Calculated properties

formula & theory & remark & Ti-O distance in the transition state (breaking bond) [Å] & net Bader charge on the adsorbate in the transition state [e] & zero-point correction to the forward barrier [eV] \\
\hline
the reaction Ti(CH3CH(CH3)O)(NH2)* → Ti(NH2)* + CH3CH(CH3)O* on N/Ti-terminated TiN(100) & rev-vdW-DF2 & the saddle has no imaginary mode on a rigid slab & 3.79 & -0.03 & -0.02 \\